DFT results

Compound  Space group  System  Method  Remark  Result
Hf$_5$TiS$_6$  P-62m  -  SCAN  doubtful: it includes the strain energy of another functional's geometry  ΔH$_{mix}$ relative to TiS (P-6m2) and HfS (P-6m2) 4.084 meV atom⁻¹
YAlIn$_2$N$_4$  P-42m  -  r2SCAN  without LO-TO splitting  ω$_{max}$(Γ) 648 cm-1
Al$_3$As$_2$Sb  P6$_3$mc  -  PBEsol  -  B$_0$ 64 GPa
La2ZrScGe2  Immm  at 8 GPa  HSE06  -  lowest ω$_{opt}$(Γ) (< 0 if imaginary) 73.98 cm-1
Pb6S2Te3Se  Amm2  -  PET-MAD-S 1.6 (machine-learned potential)  doubtful: the cell and its end members may not have kept one structure  ΔH$_{mix}$ relative to Pb$_3$SSe$_2$ (I4/mmm) and Pb$_3$STe$_2$ (I4/mmm) 11.22 meV atom⁻¹
Tl$_2$CdGeS$_4$  I-42m  -  r2SCAN+SOC  -  formation energy -0.55 eV/atom
Sc$_3$ZnC  P6$_3$/m  at the lattice parameters of Sc$_3$ZnO  HISS  -  calculated band-gap energy 0.00 eV
Sr$_4$PBiO  I4mm  -  SevenNet-l3i5 (machine-learned potential)  without LO-TO splitting  ω$_{max}$(Γ) 320 cm-1
TiTaHfAl$_5$  P4/mmm  -  AM05  -  formation energy -0.36 eV/atom
TaCoAl  Imma  -  PBEsol  -  formation energy -0.40 eV/atom
Ge$_3$Pb$_2$C$_3$  Fmm2  -  PBEsol  -  formation energy 0.96 eV/atom
MgZrIrCo  F-43m  -  MN15-L  -  density of electronic states g(E) within roughly 0.2 eV on either side of the Fermi level 0.320 states/eV per atom; mean carrier speed at the Fermi energy 3.608 10⁵ m/s